DFT results

| Compound | Space group | Functional | Result |
|---|---|---|---|
| Ni8Si2P | C2/m | DFT-r2SCAN | formation energy -0.43 eV per atom |
| Cu2HgSnSe2S2 | C2 | QSGW with the vertex | band gap by QSGW with the vertex 0.66 eV; least direct gap by QSGW with the vertex 0.66 eV |